Computed values

Calculations on monoclinic BaCuZn4 (space group C2/m, monoclinic) with r2SCAN yield an absorptive part of the interband relative permittivity at 0.5 eV of 66, an absorptive part of the interband relative permittivity at 0.75 eV of 44, an absorptive part of the interband relative permittivity at 1 eV of 38, an absorptive part of the interband relative permittivity at 1.25 eV of 37, an absorptive part of the interband relative permittivity at 1.5 eV of 30 and an absorptive part of the interband relative permittivity at 2 eV of 26.

Calculations on cubic PtAgBi (space group F-43m, cubic) with r2SCAN yield an absorptive part of the interband relative permittivity at 0.5 eV of 14, an absorptive part of the interband relative permittivity at 0.75 eV of 17, an absorptive part of the interband relative permittivity at 1 eV of 32, an absorptive part of the interband relative permittivity at 1.25 eV of 27, an absorptive part of the interband relative permittivity at 1.5 eV of 15 and an absorptive part of the interband relative permittivity at 2 eV of 9.0.

Calculations on tetragonal Pd9Si2Sb (space group P4/mmm, tetragonal) with r2SCAN yield an absorptive part of the interband relative permittivity at 3 eV of 14 and an absorptive part of the interband relative permittivity at 5 eV of 6.9.

With r2SCAN, we obtain for rhombohedral Zr4CuC2N (space group R-3m, rhombohedral) an absorptive part of the interband relative permittivity at 3 eV of 10 and an absorptive part of the interband relative permittivity at 5 eV of 8.8.

With r2SCAN, we obtain for tetragonal ordered Mg0.75Zn0.25Au (space group P4/mmm, tetragonal) an absorptive part of the interband relative permittivity at 3 eV of 3.3 and an absorptive part of the interband relative permittivity at 5 eV of 2.7.

Calculations on tetragonal Pt4Sn (space group I4/m, tetragonal) with r2SCAN yield an absorptive part of the interband relative permittivity at 3 eV of 11 and an absorptive part of the interband relative permittivity at 5 eV of 7.9.

Calculations on Sr2Cu3AuGe4 (space group P-4m2) with r2SCAN yield an absorptive part of the interband relative permittivity at 3 eV of 9.8 and an absorptive part of the interband relative permittivity at 5 eV of 6.9.

With r2SCAN+rVV10, we obtain for La6Sb2As3Se (space group C2/m) an absorptive part of the interband relative permittivity at 0.5 eV of 0.66, an absorptive part of the interband relative permittivity at 0.75 eV of 0.32, an absorptive part of the interband relative permittivity at 1 eV of 0.80, an absorptive part of the interband relative permittivity at 1.25 eV of 3.2, an absorptive part of the interband relative permittivity at 1.5 eV of 6.5 and an absorptive part of the interband relative permittivity at 2 eV of 7.3.